Simulation summary

Calculations on the (102) surface plane of LiSrSb (Pnma, orthorhombic) with r2SCAN meta-GGA (remark: perhaps lowered by a distortion) yield a surface energy σ of 0.65 J/m^2.
With r2SCAN meta-GGA, we obtain for the (110) surface plane of TiNb3N4 (Pm-3m, cubic) (remark: perhaps lowered by a distortion) a surface energy σ of 1.84 J/m^2.